First-principles data

With PET-OMat-S (machine-learned potential), we obtain for tetragonal Sc5TiIn2N2 (No. 139) a polycrystalline transverse sound velocity of 4.000 km/s and a θ_D from elastic constants of 508.1 K.